* amorphous Ga-Zn-O with Ga:Zn = 1:5, Zn atom (neighbours O at 2.00 and 2.08 Å; H at 1.72 Å; nearest metal Zn at 2.65 Å; 1.62 Å from the defect) at an O vacancy holding one H (charge -1; as H on metal; the missing O was bonded to 4 Zn; nearest metals Zn at 1.6 Å, Zn at 1.8 Å, Zn at 1.8 Å, Zn at 2.5 Å and Zn at 3.4 Å): HSE06 on r²SCAN geometries (remark: such values missed their lab check; a learned potential made the glass; metals trap two of the electrons, and in HSE06 such forms are almost never as stable as charge +1) C_Q(⁶⁷Zn) -13.5 MHz, quadrupole asymmetry parameter η 0.60